Computed values

[r2SCAN] β-ThNa₂F₆: static dielectric constant = 14.1